{"formula": "Si2N2O", "sg": "Cmc21", "case": "vanadium (V, which isn't a vacancy) on Si's site, charge -1, spin 1, about C1 symmetry, nucleus: Si with 1 O at 1.63 Å and 3 N at 1.68 to 1.74 Å, 3.06 Å from the atom with the most spin", "xc": "HSE06", "remark": "the isotropic part lacks core polarization", "²⁹Si isotropic hyperfine coupling constant [MHz]": -13.9, "b(²⁹Si) (A∥ = a + 2b) [MHz]": -0.98}
{"formula": "diamond cubic Si", "sg": "Fd-3m", "case": "In on Si's site next to interstitial Co, charge 0, spin 1, about C3v symmetry, nucleus: Si with 4 Si at 2.33 to 2.39 Å and 1 Co at 2.46 Å, 2.46 Å from the atom with the most spin, mean of 3 alike", "xc": "PBEsol on HSE06 geometries", "remark": "the isotropic part lacks core polarization", "²⁹Si isotropic hyperfine coupling constant [MHz]": -1.65, "b(²⁹Si) (A∥ = a + 2b) [MHz]": 1.10}
{"formula": "zinc-blende Si₀.₅Ge₀.₅", "case": "Ga–H complex (Ga_Si–Hᵢ), an ordered alloy, charge -1, spin 1/2, about Cs symmetry, nucleus: Si with 1 H at 1.58 Å and 3 Ge at 2.37 Å, with the most spin", "xc": "r²SCAN on HSE06 geometries", "remark": "this charge is never the stable one; probably depends on the cell's size; the isotropic part lacks core polarization", "²⁹Si isotropic hyperfine coupling constant [MHz]": -82.1, "b(²⁹Si) (A∥ = a + 2b) [MHz]": -17.7}
{"formula": "4H-silicon carbide", "case": "Mg–C complex (Mg_Si–Cᵢ), 4H polytype, charge +1, spin 1/2, on the quasi-cubic site of Si, about Cs symmetry, nucleus: Si with 4 C at 1.88 to 1.91 Å, 2.39 Å from the atom with the most spin", "xc": "r²SCAN on HSE06 geometries", "remark": "the isotropic part lacks core polarization", "²⁹Si isotropic hyperfine coupling constant [MHz]": -60.0, "b(²⁹Si) (A∥ = a + 2b) [MHz]": -4.15}